Calculated properties

crystal & space group & method & calculated band gap [eV] \\
\hline
Br$_{6}$CsPb$_{2}$Rb & Pmn2$_{1}$ & HSE06 & 3.7 \\
PtAu2Hg & Cmm2 & r²SCAN & 0.0 \\